When tetragonal Pd3As (I-4, No. 82) is calculated with DFT (PBEsol), the volume is 14.9 Å³ per atom.
When cubic ScZn2SbO6 (Fm-3m, No. 225) is calculated with MACE-MPA-0 (machine-learned potential), the volume is 12.6 Å³ per atom.